First-principles data

Compound & Symmetry & Case & Theory & Remark & Result & experimental value \\
\hline
In8As5Sb3 & Pmm2 & Pmm2 order with 54% unlike pairs & GGA-PBE & - & E_form -0.18 eV/atom & - \\
CuZr & No. 8 & +2% biaxial strain in the (010) plane, other dimensions held & EAM (force field) & doubtful: it relaxed to a cell whose proportions differ from the given one's by over 8% & energy relative to the unstrained structure 9.941 meV/atom; average in-plane normal stress (+ tensile, − compressive) 4.300 GPa & - \\
Li2TaNbO6 & No. 146 & +3.6% biaxial strain in the (0001) plane & GGA-PBE & - & unit-cell parameter a 5.375 Å; lattice constant c 13.72 Å; calculated density 5.569 g/cc; mean nearest-neighbor separation 1.974 Å; shortest Ta nearest-neighbour distance 1.919 Å; maximum distance from Ta to its first-shell neighbors 2.127 Å & - \\
SrAl2TiO6 & No. 44 & -3% biaxial strain in the (010) plane & MACE-MPA-0 (machine-learned potential) & - & energy relative to the unstrained structure 19.69 meV/atom; average in-plane normal stress (+ tensile, − compressive) -10.34 GPa & - \\
CuAc4HgGe2 & No. 166 & - & PET-OMat-S (machine-learned potential) & - & E_form -0.44 eV/atom & - \\
Mo6RuNi & No. 200 & - & PET-OMat-S (machine-learned potential) & - & E_form 0.04 eV/atom & - \\
Mo5Ge3 & No. 140 & - & PET-OMat-S (machine-learned potential) & - & average volume per atom 15.3 Å³/atom & - \\
Sr2TiN2F2 & No. 139 & - & SevenNet-0 (machine-learned potential) & - & average volume per atom 15.1 Å³/atom & - \\
PtNiGe & No. 6 & -1% uniaxial strain along [001] & GGA-PBEsol & - & unit-cell parameter a 6.223 Å; b-axis length 3.515 Å; lattice constant c 6.317 Å; calculated density 13.32 g/cc; mean nearest-neighbor separation 2.374 Å; shortest Pt nearest-neighbour distance 2.398 Å & - \\
TiCr2Ta3C6 & No. 143 & - & GGA-PBE & - & calculated density 9.588 g/cc; mean nearest-neighbor separation 2.020 Å; unit-cell parameter a 5.140 Å; lattice constant c 5.803 Å; mean distance d_avg of the 6 nearest atoms from the Ti site 2.158 Å & - \\
ordered In0.5Al1.5O3 & No. 146 & - & GGA-PBEsol & - & E_form -2.73 eV/atom & - \\
wurtzite ZnS & - & started as wurtzite & PET-OMAD-S (machine-learned potential) & - & relative energy E_rel vs. the R3m (form 1) polymorph 1.59 meV/atom & - \\
tetragonal Zn3P2 & - & +1.6% biaxial strain in the (001) plane & PBE+D3(BJ) & - & computed bandgap 0.21 eV & unstrained Zn3P2 (P42/nmc): band gap 1.5 eV \\
PtCo5Al2 & R-3m & - & GGA-PBE & - & average volume per atom 12.2 Å³/atom & - \\
PbAl2ZrO6 & No. 123 & - & GGA-PBEsol & - & lowest ω_opt(Γ) (< 0 if imaginary) -249.2 1/cm & - \\
InScAl2N4 & No. 156 & -1% biaxial strain in the (10-10) plane & HSE & - & computed bandgap 2.70 eV & - \\
WMoS2Se2 & No. 187 & +0.5% biaxial strain in the (0001) plane & PET-OMAD-S+D3(BJ) (machine-learned potential) & - & average volume per atom 17.7 Å³/atom & - \\
In4Ga2As3Sb3 & Amm2 & at 3 GPa & r²SCAN & - & unit-cell parameter a 16.41 Å; b-axis length 5.528 Å; lattice constant c 6.227 Å; calculated density 6.990 g/cc; mean nearest-neighbor separation 2.703 Å & - \\
Fe3Co2Ni & No. 123 & - & r²SCAN & doubtful: it includes the strain energy of another functional's geometry & E_form -0.14 eV/atom & - \\
tetragonal rutile SnO2 & - & - & GGA-PBE & doubtful & static dielectric constant 12.8 & static permittivity 9 (ceramic) \\
SnGe2N4 & Imma & +2% biaxial strain in the (001) plane & DFT-LDA & - & effective mass of electrons 0.14 m_e & - \\
Ti2MoFe & No. 10 & - & GGA-PBE & - & average volume per atom 14.6 Å³/atom & - \\
In6Ga2Te7S & No. 38 & -2% uniaxial strain along [100] & r²SCAN & - & average volume per atom 31.0 Å³/atom & - \\
TiMoCo4 & No. 216 & - & DFT-LDA & doubtful: it includes the strain energy of another functional's geometry & E_form -0.20 eV/atom & - \\